Relaxed structures from a DFT study of IrCl(CO)3 adsorbed on Ir(111) precovered with 7.8 O per nm²

They can include metastable forms and reference structures, such as a clean host or a free molecule. Learned potentials proposed many of the starting structures, and made any amorphous part.

A slab (C3ClIr97O11), relaxed in rev-vdW-DF2 with the first 64 atoms held:
112
Lattice="10.9144 0 0 -5.4572 9.4522 0 0 0 30" pbc="T T F"
Ir 1.364 0.788 6
Ir 4.093 0.788 6
Ir 6.822 0.788 6
Ir 9.55 0.788 6
Ir 0 3.151 6
Ir 2.729 3.151 6
Ir 5.457 3.151 6
Ir 8.186 3.151 6
Ir -1.364 5.514 6
Ir 1.364 5.514 6
Ir 4.093 5.514 6
Ir 6.822 5.514 6
Ir -2.729 7.877 6
Ir 0 7.877 6
Ir 2.729 7.877 6
Ir 5.457 7.877 6
Ir 0 0 8.228
Ir 2.729 0 8.228
Ir 5.457 0 8.228
Ir 8.186 0 8.228
Ir -1.364 2.363 8.228
Ir 1.364 2.363 8.228
Ir 4.093 2.363 8.228
Ir 6.822 2.363 8.228
Ir -2.729 4.726 8.228
Ir 0 4.726 8.228
Ir 2.729 4.726 8.228
Ir 5.457 4.726 8.228
Ir -4.093 7.089 8.228
Ir -1.364 7.089 8.228
Ir 1.364 7.089 8.228
Ir 4.093 7.089 8.228
Ir 0 1.575 10.456
Ir 2.729 1.575 10.456
Ir 5.457 1.575 10.456
Ir 8.186 1.575 10.456
Ir -1.364 3.938 10.456
Ir 1.364 3.938 10.456
Ir 4.093 3.938 10.456
Ir 6.822 3.938 10.456
Ir -2.729 6.301 10.456
Ir 0 6.301 10.456
Ir 2.729 6.301 10.456
Ir 5.457 6.301 10.456
Ir -4.093 8.665 10.456
Ir -1.364 8.665 10.456
Ir 1.364 8.665 10.456
Ir 4.093 8.665 10.456
Ir 1.364 0.788 12.684
Ir 4.093 0.788 12.684
Ir 6.822 0.788 12.684
Ir 9.55 0.788 12.684
Ir 0 3.151 12.684
Ir 2.729 3.151 12.684
Ir 5.457 3.151 12.684
Ir 8.186 3.151 12.684
Ir -1.364 5.514 12.684
Ir 1.364 5.514 12.684
Ir 4.093 5.514 12.684
Ir 6.822 5.514 12.684
Ir -2.729 7.877 12.684
Ir 0 7.877 12.684
Ir 2.729 7.877 12.684
Ir 5.457 7.877 12.684
Ir 2.728 0.007 14.887
Ir 4.111 2.348 14.916
Ir 6.836 2.345 14.902
Ir -1.362 2.359 14.929
Ir 1.366 2.37 14.929
Ir -2.733 4.75 14.902
Ir -0.005 4.706 14.901
Ir 2.738 4.748 14.889
Ir 5.456 4.723 14.91
Ir -4.089 7.097 14.922
Ir -1.34 7.089 14.899
Ir 1.363 7.106 14.894
Ir 4.098 7.088 14.938
Ir 0.002 9.429 14.921
Ir 2.735 9.447 14.857
Ir 5.459 9.43 14.914
Ir 0.003 1.616 17.137
Ir 5.523 1.621 17.149
Ir 6.823 3.941 17.065
Ir 4.149 3.958 17.098
Ir -0.005 6.283 17.104
Ir 5.458 6.262 17.134
Ir 2.759 1.572 17.196
Ir 8.19 1.591 17.153
Ir -1.371 3.934 17.217
Ir 1.342 3.935 17.153
Ir -2.711 6.229 17.178
Ir 2.752 6.272 17.165
Ir -4.106 8.601 17.161
Ir -1.303 8.553 17.174
Ir 1.348 8.626 17.205
Ir 4.134 8.62 17.189
O 4.17 0.75 18.39
O 1.332 0.77 18.422
O 9.572 0.815 18.422
O 2.823 3.24 18.431
O 1.3 5.513 18.447
O 6.839 0.826 18.467
O -2.72 7.807 18.458
O 2.767 7.831 18.465
C -1.297 3.81 19.231
Ir 7.803 4.749 19.411
Cl 5.577 6.114 19.507
O -0.544 3.387 20.034
C 7.074 3.409 20.545
C -2.413 5.92 20.763
O 6.618 2.596 21.213
O -2.019 6.635 21.567

A slab (C3ClIr97O11), relaxed in rev-vdW-DF2 with the first 64 atoms held:
112
Lattice="10.9144 0 0 -5.4572 9.4522 0 0 0 30" pbc="T T F"
Ir 1.364 0.788 6
Ir 4.093 0.788 6
Ir 6.822 0.788 6
Ir 9.55 0.788 6
Ir 0 3.151 6
Ir 2.729 3.151 6
Ir 5.457 3.151 6
Ir 8.186 3.151 6
Ir -1.364 5.514 6
Ir 1.364 5.514 6
Ir 4.093 5.514 6
Ir 6.822 5.514 6
Ir -2.729 7.877 6
Ir 0 7.877 6
Ir 2.729 7.877 6
Ir 5.457 7.877 6
Ir 0 0 8.228
Ir 2.729 0 8.228
Ir 5.457 0 8.228
Ir 8.186 0 8.228
Ir -1.364 2.363 8.228
Ir 1.364 2.363 8.228
Ir 4.093 2.363 8.228
Ir 6.822 2.363 8.228
Ir -2.729 4.726 8.228
Ir 0 4.726 8.228
Ir 2.729 4.726 8.228
Ir 5.457 4.726 8.228
Ir -4.093 7.089 8.228
Ir -1.364 7.089 8.228
Ir 1.364 7.089 8.228
Ir 4.093 7.089 8.228
Ir 0 1.575 10.456
Ir 2.729 1.575 10.456
Ir 5.457 1.575 10.456
Ir 8.186 1.575 10.456
Ir -1.364 3.938 10.456
Ir 1.364 3.938 10.456
Ir 4.093 3.938 10.456
Ir 6.822 3.938 10.456
Ir -2.729 6.301 10.456
Ir 0 6.301 10.456
Ir 2.729 6.301 10.456
Ir 5.457 6.301 10.456
Ir -4.093 8.665 10.456
Ir -1.364 8.665 10.456
Ir 1.364 8.665 10.456
Ir 4.093 8.665 10.456
Ir 1.364 0.788 12.684
Ir 4.093 0.788 12.684
Ir 6.822 0.788 12.684
Ir 9.55 0.788 12.684
Ir 0 3.151 12.684
Ir 2.729 3.151 12.684
Ir 5.457 3.151 12.684
Ir 8.186 3.151 12.684
Ir -1.364 5.514 12.684
Ir 1.364 5.514 12.684
Ir 4.093 5.514 12.684
Ir 6.822 5.514 12.684
Ir -2.729 7.877 12.684
Ir 0 7.877 12.684
Ir 2.729 7.877 12.684
Ir 5.457 7.877 12.684
Ir 2.732 0.005 14.889
Ir 6.834 2.337 14.9
Ir -1.348 2.37 14.902
Ir 1.367 2.361 14.943
Ir 4.09 2.357 14.889
Ir 0.002 4.708 14.902
Ir 2.749 4.737 14.909
Ir 5.453 4.718 14.925
Ir 8.169 4.736 14.915
Ir -4.088 7.096 14.925
Ir -1.336 7.091 14.9
Ir 1.368 7.089 14.858
Ir 4.099 7.085 14.948
Ir 0.007 9.448 14.924
Ir 2.73 9.449 14.858
Ir 5.458 9.429 14.909
Ir -0.014 1.605 17.144
Ir 8.209 1.563 17.09
Ir 1.332 3.935 17.143
Ir 0.022 6.287 17.09
Ir 5.473 6.292 17.145
Ir 1.377 8.657 17.13
Ir 2.776 1.548 17.225
Ir 5.591 1.521 17.169
Ir -1.341 3.925 17.213
Ir 6.898 3.948 17.155
Ir 4.123 3.97 17.153
Ir -2.699 6.231 17.157
Ir 2.761 6.287 17.189
Ir -4.105 8.622 17.154
Ir -1.25 8.575 17.17
Ir 4.121 8.643 17.189
O 4.218 0.715 18.434
O 1.315 0.753 18.436
O 5.52 3.135 18.413
O 2.733 3.211 18.436
O -2.684 7.829 18.414
O 9.509 0.832 18.451
O 1.306 5.526 18.451
O 2.698 7.894 18.453
C -1.198 3.847 19.222
Ir 7.948 4.86 19.443
Cl 5.657 6.183 19.515
O -0.444 3.416 20.021
C 7.273 3.6 20.704
C -2.232 6.065 20.724
O 6.853 2.83 21.441
O -1.791 6.806 21.479

A slab (C3ClIr97O11), relaxed in rev-vdW-DF2 with the first 64 atoms held:
112
Lattice="10.9144 0 0 -5.4572 9.4522 0 0 0 30" pbc="T T F"
Ir 1.364 0.788 6
Ir 4.093 0.788 6
Ir 6.822 0.788 6
Ir 9.55 0.788 6
Ir 0 3.151 6
Ir 2.729 3.151 6
Ir 5.457 3.151 6
Ir 8.186 3.151 6
Ir -1.364 5.514 6
Ir 1.364 5.514 6
Ir 4.093 5.514 6
Ir 6.822 5.514 6
Ir -2.729 7.877 6
Ir 0 7.877 6
Ir 2.729 7.877 6
Ir 5.457 7.877 6
Ir 0 0 8.228
Ir 2.729 0 8.228
Ir 5.457 0 8.228
Ir 8.186 0 8.228
Ir -1.364 2.363 8.228
Ir 1.364 2.363 8.228
Ir 4.093 2.363 8.228
Ir 6.822 2.363 8.228
Ir -2.729 4.726 8.228
Ir 0 4.726 8.228
Ir 2.729 4.726 8.228
Ir 5.457 4.726 8.228
Ir -4.093 7.089 8.228
Ir -1.364 7.089 8.228
Ir 1.364 7.089 8.228
Ir 4.093 7.089 8.228
Ir 0 1.575 10.456
Ir 2.729 1.575 10.456
Ir 5.457 1.575 10.456
Ir 8.186 1.575 10.456
Ir -1.364 3.938 10.456
Ir 1.364 3.938 10.456
Ir 4.093 3.938 10.456
Ir 6.822 3.938 10.456
Ir -2.729 6.301 10.456
Ir 0 6.301 10.456
Ir 2.729 6.301 10.456
Ir 5.457 6.301 10.456
Ir -4.093 8.665 10.456
Ir -1.364 8.665 10.456
Ir 1.364 8.665 10.456
Ir 4.093 8.665 10.456
Ir 1.364 0.788 12.684
Ir 4.093 0.788 12.684
Ir 6.822 0.788 12.684
Ir 9.55 0.788 12.684
Ir 0 3.151 12.684
Ir 2.729 3.151 12.684
Ir 5.457 3.151 12.684
Ir 8.186 3.151 12.684
Ir -1.364 5.514 12.684
Ir 1.364 5.514 12.684
Ir 4.093 5.514 12.684
Ir 6.822 5.514 12.684
Ir -2.729 7.877 12.684
Ir 0 7.877 12.684
Ir 2.729 7.877 12.684
Ir 5.457 7.877 12.684
Ir 2.735 -0.001 14.854
Ir 8.179 0.013 14.893
Ir -1.352 2.354 14.915
Ir 1.37 2.369 14.925
Ir 4.084 2.365 14.943
Ir 6.821 2.368 14.927
Ir -0.004 4.723 14.92
Ir 2.717 4.735 14.919
Ir 5.458 4.71 14.9
Ir -2.716 4.752 14.883
Ir -4.093 7.11 14.886
Ir 1.36 7.091 14.887
Ir 4.107 7.087 14.894
Ir 0.001 9.427 14.917
Ir 5.452 9.432 14.911
Ir -1.354 7.086 14.954
Ir 0.038 1.587 17.113
Ir 5.44 1.63 17.15
Ir 4.07 3.946 17.128
Ir -1.358 3.973 17.094
Ir 2.748 6.278 17.051
Ir 5.441 6.291 17.084
Ir 2.728 1.604 17.167
Ir 8.195 1.578 17.196
Ir 1.32 3.915 17.23
Ir 6.787 3.937 17.157
Ir -2.717 6.285 17.171
Ir -0.015 6.291 17.229
Ir -4.121 8.625 17.189
Ir -1.342 8.645 17.196
Ir 1.34 8.589 17.168
Ir 4.135 8.552 17.179
O 9.601 0.737 18.384
O 1.371 0.809 18.438
O 4.106 0.835 18.441
O 6.775 0.762 18.416
O 8.25 3.237 18.447
O 6.741 5.523 18.434
O 2.722 7.75 18.505
O -2.722 7.852 18.455
C 0.996 3.691 19.284
C 0.005 6.368 19.315
Cl 4.048 4.227 19.506
Ir 1.797 5.479 19.487
O 0.52 2.891 20.006
O -0.783 6.786 20.087
C 1.86 5.717 21.353
O 1.886 5.846 22.494

A slab (C3ClIr97O11), relaxed in rev-vdW-DF2 with the first 64 atoms held:
112
Lattice="10.9144 0 0 -5.4572 9.4522 0 0 0 30" pbc="T T F"
Ir 1.364 0.788 6
Ir 4.093 0.788 6
Ir 6.822 0.788 6
Ir 9.55 0.788 6
Ir 0 3.151 6
Ir 2.729 3.151 6
Ir 5.457 3.151 6
Ir 8.186 3.151 6
Ir -1.364 5.514 6
Ir 1.364 5.514 6
Ir 4.093 5.514 6
Ir 6.822 5.514 6
Ir -2.729 7.877 6
Ir 0 7.877 6
Ir 2.729 7.877 6
Ir 5.457 7.877 6
Ir 0 0 8.228
Ir 2.729 0 8.228
Ir 5.457 0 8.228
Ir 8.186 0 8.228
Ir -1.364 2.363 8.228
Ir 1.364 2.363 8.228
Ir 4.093 2.363 8.228
Ir 6.822 2.363 8.228
Ir -2.729 4.726 8.228
Ir 0 4.726 8.228
Ir 2.729 4.726 8.228
Ir 5.457 4.726 8.228
Ir -4.093 7.089 8.228
Ir -1.364 7.089 8.228
Ir 1.364 7.089 8.228
Ir 4.093 7.089 8.228
Ir 0 1.575 10.456
Ir 2.729 1.575 10.456
Ir 5.457 1.575 10.456
Ir 8.186 1.575 10.456
Ir -1.364 3.938 10.456
Ir 1.364 3.938 10.456
Ir 4.093 3.938 10.456
Ir 6.822 3.938 10.456
Ir -2.729 6.301 10.456
Ir 0 6.301 10.456
Ir 2.729 6.301 10.456
Ir 5.457 6.301 10.456
Ir -4.093 8.665 10.456
Ir -1.364 8.665 10.456
Ir 1.364 8.665 10.456
Ir 4.093 8.665 10.456
Ir 1.364 0.788 12.684
Ir 4.093 0.788 12.684
Ir 6.822 0.788 12.684
Ir 9.55 0.788 12.684
Ir 0 3.151 12.684
Ir 2.729 3.151 12.684
Ir 5.457 3.151 12.684
Ir 8.186 3.151 12.684
Ir -1.364 5.514 12.684
Ir 1.364 5.514 12.684
Ir 4.093 5.514 12.684
Ir 6.822 5.514 12.684
Ir -2.729 7.877 12.684
Ir 0 7.877 12.684
Ir 2.729 7.877 12.684
Ir 5.457 7.877 12.684
Ir 4.104 2.35 14.907
Ir 6.84 2.345 14.909
Ir -1.353 2.369 14.895
Ir 1.355 2.369 14.91
Ir 0 4.713 14.895
Ir 2.751 4.735 14.913
Ir 5.457 4.714 14.925
Ir 8.165 4.738 14.922
Ir -4.083 7.095 14.925
Ir -1.339 7.082 14.909
Ir 1.376 7.098 14.877
Ir 4.105 7.082 14.948
Ir -2.712 9.449 14.907
Ir 0.009 9.447 14.888
Ir 2.727 9.438 14.877
Ir 5.461 9.428 14.913
Ir -0.005 1.615 17.144
Ir 2.763 1.555 17.144
Ir 8.227 1.571 17.08
Ir 1.327 3.923 17.144
Ir 0.024 6.268 17.08
Ir 5.473 6.292 17.149
Ir 5.506 1.499 17.152
Ir -1.35 3.93 17.231
Ir 6.892 3.945 17.168
Ir 4.117 3.969 17.15
Ir -2.7 6.237 17.17
Ir 2.76 6.27 17.185
Ir -4.107 8.628 17.151
Ir -1.274 8.661 17.152
Ir 1.349 8.673 17.178
Ir 4.136 8.653 17.185
O 1.371 0.772 18.422
O 5.494 3.107 18.405
O 2.745 3.153 18.422
O -2.672 7.865 18.406
O 2.74 7.87 18.442
O 9.518 0.832 18.455
O 1.31 5.519 18.455
O 0.013 9.444 18.576
C -1.208 3.848 19.237
Ir 7.939 4.865 19.454
Cl 5.657 6.184 19.519
O -0.454 3.413 20.034
C 7.256 3.604 20.71
C -2.24 6.074 20.733
O 6.826 2.833 21.44
O -1.803 6.818 21.486

A slab (C3ClIr97O11), relaxed in rev-vdW-DF2 with the first 64 atoms held:
112
Lattice="10.9144 0 0 -5.4572 9.4522 0 0 0 30" pbc="T T F"
Ir 1.364 0.788 6
Ir 4.093 0.788 6
Ir 6.822 0.788 6
Ir 9.55 0.788 6
Ir 0 3.151 6
Ir 2.729 3.151 6
Ir 5.457 3.151 6
Ir 8.186 3.151 6
Ir -1.364 5.514 6
Ir 1.364 5.514 6
Ir 4.093 5.514 6
Ir 6.822 5.514 6
Ir -2.729 7.877 6
Ir 0 7.877 6
Ir 2.729 7.877 6
Ir 5.457 7.877 6
Ir 0 0 8.228
Ir 2.729 0 8.228
Ir 5.457 0 8.228
Ir 8.186 0 8.228
Ir -1.364 2.363 8.228
Ir 1.364 2.363 8.228
Ir 4.093 2.363 8.228
Ir 6.822 2.363 8.228
Ir -2.729 4.726 8.228
Ir 0 4.726 8.228
Ir 2.729 4.726 8.228
Ir 5.457 4.726 8.228
Ir -4.093 7.089 8.228
Ir -1.364 7.089 8.228
Ir 1.364 7.089 8.228
Ir 4.093 7.089 8.228
Ir 0 1.575 10.456
Ir 2.729 1.575 10.456
Ir 5.457 1.575 10.456
Ir 8.186 1.575 10.456
Ir -1.364 3.938 10.456
Ir 1.364 3.938 10.456
Ir 4.093 3.938 10.456
Ir 6.822 3.938 10.456
Ir -2.729 6.301 10.456
Ir 0 6.301 10.456
Ir 2.729 6.301 10.456
Ir 5.457 6.301 10.456
Ir -4.093 8.665 10.456
Ir -1.364 8.665 10.456
Ir 1.364 8.665 10.456
Ir 4.093 8.665 10.456
Ir 1.364 0.788 12.684
Ir 4.093 0.788 12.684
Ir 6.822 0.788 12.684
Ir 9.55 0.788 12.684
Ir 0 3.151 12.684
Ir 2.729 3.151 12.684
Ir 5.457 3.151 12.684
Ir 8.186 3.151 12.684
Ir -1.364 5.514 12.684
Ir 1.364 5.514 12.684
Ir 4.093 5.514 12.684
Ir 6.822 5.514 12.684
Ir -2.729 7.877 12.684
Ir 0 7.877 12.684
Ir 2.729 7.877 12.684
Ir 5.457 7.877 12.684
Ir 0 0.003 14.87
Ir -1.363 2.362 14.868
Ir 1.367 2.356 14.932
Ir 4.096 2.363 14.862
Ir 6.823 2.356 14.935
Ir -2.726 4.726 14.866
Ir 0.001 4.719 14.933
Ir 2.731 4.727 14.864
Ir 5.461 4.72 14.937
Ir -4.091 7.09 14.865
Ir -1.362 7.082 14.938
Ir 1.366 7.09 14.865
Ir 4.095 7.082 14.934
Ir -2.727 9.445 14.935
Ir 2.732 9.445 14.938
Ir 0.003 9.451 14.865
Ir 0.004 1.567 17.147
Ir 5.452 1.559 17.127
Ir -1.37 3.922 17.136
Ir 4.096 3.925 17.118
Ir -2.736 6.285 17.132
Ir 2.724 6.282 17.13
Ir 1.358 8.648 17.13
Ir -4.099 8.65 17.133
Ir 2.659 1.512 17.168
Ir 8.105 1.517 17.19
Ir 1.285 3.888 17.166
Ir 6.749 3.874 17.193
Ir -0.078 6.239 17.193
Ir 5.381 6.245 17.192
Ir -1.44 8.599 17.189
Ir 4.017 8.594 17.189
O 4.113 0.788 18.432
O 9.562 0.777 18.413
O 2.754 3.149 18.425
O 8.21 3.152 18.434
O 1.389 5.51 18.431
O 6.842 5.513 18.43
O 0.023 7.877 18.431
O 5.484 7.879 18.436
Cl 0.307 2.637 20.538
C 2.522 0.701 20.999
Ir 2.617 2.631 20.985
O -3.037 9.017 21.066
C 4.466 2.612 21.237
O 5.613 2.597 21.345
C 2.478 4.512 21.413
O 2.359 5.601 21.737
